Simulation summary

According to r2SCAN ΔSCF on r2SCAN+rVV10 geometries, a surface Cu atom (bonded to 9 Cu, and to N and Co of the adsorbate; 0.1 Å below the adsorbate-free surface's top heavy atom) beside intact adsorbed Co(CO)3(NO) on bare (111)-oriented copper surface (coverage 1.14 × 10¹⁴ cm⁻²) (remark: its lab check passed, but had no case like this) has an E_B(Cu 2p3/2) (E_F = 0, calibrated to one experimental line) of 932.97 eV, a XPS chemical shift of Cu 2p3/2 from the substrate component of 0.17 eV, a Cu 2p3/2 CLS in the initial-state approximation, relative to the substrate peak of 0.34 eV and a screening component of the substrate-referenced copper 2p3/2 binding-energy shift of -0.17 eV.